Compound & Space group & System & Method & Remark & Result & experimental value \\
\hline
Hf$_{2}$ScB$_{2}$N$_{2}$ & R$\bar{3}$m, no. 166 & spin-orbit: if heavy & the Boltzmann equation for a metal (on r2SCAN's electron-phonon coupling, with PBEsol's spin-orbit correction) & - & phonon-limited electrical resistivity at 300 K (r2SCAN, including any spin-orbit correction) 10.86 uOhm cm; electron-phonon resistivity at 300 K along the direction of highest conductivity 8.86 uOhm cm; resistivity anisotropy ρ$_{max}$/ρ$_{min}$ 2.24; electron λ$_{mfp}$ (300 K, r2SCAN, any SOC correction applied) 17.1 nm; τ$_{Drude}$ (300 K, r2SCAN, SOC-corrected where applicable) 17.8 fs; ρ(300 K) for 8 nm × 8 nm wire (r2SCAN, SOC-corrected where applicable) 25.8 uOhm cm & - \\
AlAuTe$_{2}$ & I$\bar{4}$2d, no. 122 & - & r2SCAN meta-GGA & - & shear modulus 21 GPa; Young's modulus (Y) 55 GPa & - \\
Ag$_{2}$Ge$_{2}$Sb$_{2}$Se$_{5}$S & Pc, no. 7 & - & r2SCAN with the gap of HSE06, with independent particles & - & largest principal refractive index at 1550 nm 3.81 & - \\
SnPd$_{2}$Ca$_{2}$ & C2/c, no. 15 & - & r2SCAN meta-GGA & - & bandwidth of hyperbolic dispersion 0.00 eV; chroma √(a*² + b*²) 7; CIELAB lightness 80; CIELAB a* 0.00; b* value 7; minimum plasma energy over polarizations 2.68 eV & - \\
beryllium silicon nitride (BeSiN$_{2}$) & P$\bar{4}$m2, no. 115 & temperature: 300, grain: 20 & r2SCAN meta-GGA & - & phonon thermal conductivity along the c axis at 300 K from r2SCAN Boltzmann transport calculations 173.15 W m-1 K-1 & - \\
Ca4Pd3Ag & Im-3m & (321) surface & r2SCAN meta-GGA & - & surface formation energy 0.76 J/m2 & - \\
aluminum antimonide (AlSb) & F$\bar{4}$3m, no. 216 & - & r2SCAN+rVV10, quasi-harmonic to first order & - & orientationally averaged coefficient of linear thermal expansion α at 300 K from r2SCAN with van der Waals interactions 4.3 ×10⁻⁶ K⁻¹; average linear thermal expansion coefficient from 300 to 1000 K calculated with r2SCAN 4.9 ×10⁻⁶ K⁻¹; Grüneisen γ (300 K, r²SCAN) 0.57; r2SCAN thermal pressure coefficient at 300 K 0.73 MPa/K & linear thermal expansion coefficient = 3.7 10⁻⁶/K (zincblende, 300 K), Grüneisen parameter = 0.6 (high-temperature value, thermal expansion) \\
monoclinic strontium orthosilicate & - & - & r2SCAN meta-GGA & - & shear modulus 50 GPa; Young's modulus (Y) 127 GPa & - \\
WTa$_{4}$Sb$_{3}$As & Cm, no. 8 & - & r2SCAN, intrinsic part, bands filled at 300 K & - & r²SCAN intrinsic SHC for a spin current polarized along its flow direction 364 ħ/e S/cm; spin Hall conductivity (r2SCAN) -647 ħ/e S/cm & - \\
InAsS$_{4}$ & I$\bar{4}$, no. 82 & - & at 0 K, r2SCAN & - & largest linear electro-optic coefficient at constant strain 8.01 pm/V; max. n³r^S/ε (ε parallel to the field) 11.72 pm/V; clamped n³r along the optimal direction 96.3 pm/V & - \\
Ta5AlSb2 & I4/mcm & (211) surface & r2SCAN+rVV10 & - & electron work function 4.02 eV & - \\
silicon monosulfide (SiS) & Pnma, no. 62 & - & r2SCAN+D4 & - & cell volume per atom 22.3 A^3/atom & - \\
AlGaAg$_{2}$Se$_{4}$ & I$\bar{4}$, no. 82 & - & Meep, on r2SCAN with the gap of HSE06 & - & wire grid polarizer contrast ratio at 248 nm 32.7 dB; WGP transmittance at 248 nm 42 % & - \\
Cu$_{3}$La$_{3}$Sb$_{4}$ & I$\bar{4}$3d, no. 220 & - & strained cells' stresses (r2SCAN) & - & longitudinal elastic constant supplied to AMSET 129 GPa & - \\
NaCaPO4 & Cmcm & - & r2SCAN+U & - & density ρ 2.99 g/cm^3 & NaCaPO4 (buchwaldite): density = 3.21 g/cm³ \\
TaInO$_{3}$ & R$\bar{3}$, no. 148 & - & r2SCANh & - & total magnetic moment per atom 0.00 μB per atom & - \\
Ga$_{2}$BeO$_{4}$ & R$\bar{3}$, no. 148 & temperature: 300 & r2SCAN meta-GGA & - & maximum directional lattice thermal conductivity at 300 K from the Boltzmann transport equation with r2SCAN 19.45 W m-1 K-1; average LTC at 300 K excluding isotope scattering, from r2SCAN Boltzmann transport calculations 14.38 W m-1 K-1; r2SCAN BTE 4ph share of heat-carrying phonon scattering at T = 300 K 4.5 %; Λ at κ$_{cum}$/κ$_{L}$ = 0.5 (r2SCAN phonon BTE, 300 K) 109.4 nm; κ$_{ph}$,a (300 K, r2SCAN BTE) 11.63 W m-1 K-1; κ$_{ph}$(300 K) parallel to b from the Peierls–Boltzmann equation at the r²SCAN level 11.63 W m-1 K-1 & - \\
LuSm$_{3}$O$_{6}$ & Ia$\bar{3}$, no. 206 & temperature: 300, mass of: Lu, mass: 150.4 & Boltzmann equation in PET-OMat, on a structure that the potential relaxed and DFT didn't, with Lu's mass set to 150.4 & - & off-diagonal share of the phonon thermal conductivity at 300 K (BTE, machine-learned force field, mass of one atomic species changed) 9.00 %; proportion of heat-carrying phonon scattering due to 4-phonon interactions at 300 K (Peierls-Boltzmann equation, machine-learning force field, one element assigned a different mass) 3.0 %; phonon mean free path at 50% cumulative lattice thermal conductivity at 300 K (BTE, machine-learning potential, one element's mass changed) 115.9 nm; a-axis lattice thermal conductivity at 300 K (BTE, machine-learned potential, atomic mass of one element modified) 8.49 W m-1 K-1; b-axis lattice thermal conductivity κ$_{lat}$ at 300 K with mass substitution on one element (machine-learned interatomic potential, phonon BTE) 8.49 W m-1 K-1; c-axis lattice thermal conductivity κ$_{l}$ at T = 300 K from Boltzmann transport with a machine-learning force field (MLFF) and a modified mass for one atomic species 8.49 W m-1 K-1 & - \\
Sc$_{2}$SbN & P6$_{3}$/mmc, no. 194 & - & r2SCAN meta-GGA & - & shear modulus 56 GPa; Young's modulus (Y) 145 GPa & - \\
TiGaAcSrO$_{6}$ & F$\bar{4}$3m, no. 216 & (110) surface plane, a different cut & r2SCAN meta-GGA & may be polar & surface formation energy 3.54 J/m2 & - \\
TiAl$_{2}$MgN$_{4}$ & Pmn2$_{1}$, no. 31 & - & r2SCAN meta-GGA & without LO-TO splitting & highest Γ-point phonon frequency 803 cm^-1 & - \\
Cd2AsI & I-42d & - & r2SCAN meta-GGA & - & cell volume per atom 34.0 A^3/atom & - \\
ScHfZrN3 & Imm2 & (105) surface & r2SCAN meta-GGA & - & surface formation energy 1.96 J/m2 & - \\
Ta3Al3C & Fd-3m & - & r2SCAN meta-GGA & - & total magnetic moment per atom 0.00 μB per atom & - \\